{"formula": "tetragonal (P42/nmc) ZrO2 co-doped with 6.25 at.% La and 3.12 at.% Mo (cation basis)", "case": "fully relaxed, single Zr29La2MoO64 SQS", "xc": "r2SCAN+rVV10", "remark": "not checked against measurements", "Hill-averaged bulk modulus [GPa]": 175, "modulus of rigidity (Hill average) [GPa]": 57}
{"formula": "conversion of adsorbed RuF5 and adsorbed AlH2 into adsorbed RuF4 and adsorbed AlH2F on Al-terminated RuAl(100)", "xc": "rev-vdW-DF2", "remark": "this method missed its lab check", "activation energy Ea (reference: reactants adsorbed separately) [eV]": 0.91}